DFT results

Crystal; Symmetry; System; Method; Remark; Result
a-InGaZnO (In:Ga:Zn = 3:1:1); -; "In atom (bonded to 6 O; 3.71 Å from the defect) at an O vacancy holding one H (charge +1; as H on metal; the missing O was bonded to 2 In and 2 Zn; nearest metals Zn at 1.7 Å, Zn at 1.8 Å, In at 2.5 Å, In at 2.7 Å and Zn at 3.6 Å)"; HSE06 on r²SCAN geometries; "such values missed their lab check, which had only other elements; a learned potential made the glass"; C_Q(¹¹⁵In) 181 MHz
reaction Ru(chd)(CO)3* → Ru(cyclo[CH2CHCHCHCHCH])(CO)3* + H* on Ru/Si-terminated CsCl-type RuSi(110); -; chd: 1,3-cyclohexadiene; r²SCAN+rVV10//rev-vdW-DF2; "this method puts whole depositions too far uphill; an adsorbate's ring lies on the surface, and has nearly left its metal"; reaction energy with each species adsorbed separately 0.04 eV
zinc-blende boron nitride; -; Ta at an interstitial site (Ta_i), in the lowest form on its migration path; r²SCAN; not checked against measurements; "relaxation volume (charge state +2, electron reservoir at the VBM) 26.0 Å^3; relaxation volume in charge state +2 with the Fermi level at the conduction band minimum 27.1 Å^3"
amorphous InGaZnO4 with a surface OH density of 6.9 nm⁻²; -; "band of the Ga-O stretch of OH bonded to two Ga (mixed with the In-O stretch of OH bonded to Ga and In; the lower in wavenumber of 2 such; one mode per cell) at the reacting site after the step O-GaMe2* + H2O → O-GaMe(OH)* + CH4 (earlier: GaMe3 binds at O-H and loses Me as CH4), 1.2 nm² cell"; rev-vdW-DF2; "not checked against measurements; one small patch, and a learned potential made the glass; the product may have lower forms; less sure, as it couples to atoms that were held"; infrared intensity per cell for polarization perpendicular to the surface 0.0 km/mol
clean Pt(111); -; "surface Pt atom (bonded to 9 Pt, and to C and Co of the adsorbate; 0.2 Å above the adsorbate-free surface's top heavy atom) beside the adsorbed product of the step Co(C5H5)(CO)* → Co(C5H5)* + CO* (earlier: CoCp(CO)2 dissociates at its bond to CO), coverage 0.94 per nm²"; r²SCAN+rVV10; "the program warned about the relaxation's electronic state; the product may have lower forms"; "min. Pt-Pt bond distance 2.74 angstrom; longest Pt–Pt bond length 2.92 angstrom; bond length between surface Pt and adsorbate C 2.13 angstrom; bond length between surface Pt and adsorbate Co 2.54 angstrom"
H-terminated Ge(001)-(2×1) except at the reaction site; -; "reaction SiH2CH3* + H* → SiH2* + CH4(g) (elimination from an adsorbed fragment; the group's CH3 leaves with the other site's H) at neighbouring atoms of two dimers in one row (Ge-SiH2CH3 and Ge-H), 2.56 nm² cell"; r²SCAN+rVV10; -; "transition-state interatomic distance of the C–H bond made in the reaction 1.26 angstrom; TS bond length of the Si–C bond that is cleaved 2.10 angstrom; TS bond length of the Ge–H bond that is cleaved 2.12 angstrom; lower bound on the imaginary mode frequency at the first-order saddle point 611 1/cm"
a-InGaZnO (In:Ga:Zn = 3:2:1); -; "O atom (bonded to 3 In; 2.31 Å from the defect) at interstitial H (charge -1; as a hydroxyl; nearest metals Ga at 2.6 Å, In at 2.7 Å, In at 2.8 Å, In at 3.0 Å and In at 3.4 Å)"; HSE06 on r²SCAN geometries; "such values missed their lab check; a learned potential made the glass; it may ionize in a larger cell; metals trap two of the electrons, and in HSE06 such forms are almost never as stable as charge +1"; C_Q(¹⁷O) 4.76 MHz
the gas-phase dissociation NbF5(NHMe2) → NbF4(NHMe2) + F; -; -; r²SCAN-D4//ωB97X-D3(BJ); not checked against measurements; bond dissociation energy (BDE) at 0 K 5.71 eV
oxidative attack of H2O2 on the Si–Si bond of Si(OH)3–SiH2OH (a cluster representing silicon) in water; -; 3 further explicit waters, etchant at 1 mol/L, multistep oxidation; LC-ωPBE-D3(BJ)/SMD//B3LYP-D4; this method missed its lab check; "G_rel of the reactant complex (RC) at 25 °C, with the infinitely separated reactants set to zero 18.4 kJ mol⁻¹; G(TS1) − ΣG(isolated reactants) at 25 °C (Si–O bond formation and 2 H transfers) 78.2 kJ mol⁻¹; relative free energy ΔG of the adduct IM1 at 25 °C (separated reactants taken as zero) 71.9 kJ mol⁻¹; G_rel of intermediate 2 (adduct, 25 °C, reference: reactants at infinite separation) 58.0 kJ mol⁻¹; Gibbs energy of the third transition state relative to the separated reactants (Si-O forms, Si-Si breaks, O-O breaks and 2 H transfers, 25 °C) 120.6 kJ/mol; product-complex free energy at 25 °C, referenced to the free reactants -560.0 kJ mol⁻¹"
one B atom + pristine 1L-WS2 (1H phase, no substrate); -; at the transition state for passing through; r²SCAN+rVV10; bonds of the sheet break open; "sheet distortion energy ΔE_dist 2.69 eV; net spin moment 1 μB"
hexagonal lanthanum(III) oxide; P-3m1; vacant O site adjacent to a substitutional Y impurity at the La site (Vac_O–Y_La), charge +1, spin 1/2, on the O site with 6 La at a mean 2.73 Å, about Cs symmetry; DD-PBE0 on HSE06 geometries; -; "total lanthanum spin population 0.62 electrons; total oxygen spin population 0.28 electrons; total yttrium spin population 0.11 electrons"
SiH3F adsorbed on Si-terminated HfSi(210) (axes b < c < a); -; -; detailed balance with unit sticking on optB88-vdW//rev-vdW-DF2; the same calculation in rev-vdW-DF2 missed its lab check on binding energies; "log10(k_des/s⁻¹) at 200 °C 3.0; log10(k_des/s⁻¹) at 300 °C 5.4; log10(k_des/s⁻¹) at 400 °C 7.0"